Simulation summary

crystal & space group & functional & result \\
\hline
ScZr3Mo8 & R3m & DFT-r2SCAN & K0 190 GPa \\
monoclinic C6H24B2CrN2 & C2/c & r2SCAN+rVV10 & B/G 1.90; speed of longitudinal sound waves 3.96 km s⁻¹; transverse elastic wave velocity vt 2.20 km s⁻¹; Debye velocity 2.45 km s⁻¹; Debye temperature TD 366 K; glass limit of κ_lat 1.2 W m⁻¹ K⁻¹ \\
La2Pd2Cu & Immm & DFT-r2SCAN & stiffness matrix element C44 7.9 GPa; stiffness matrix element C55 11.0 GPa; stiffness matrix element C66 36.0 GPa \\
tetragonal NaGdCr2O8 & I-4m2 & DFT-r2SCAN & site-averaged Gd spin moment (incl. induced contributions) 7 μB \\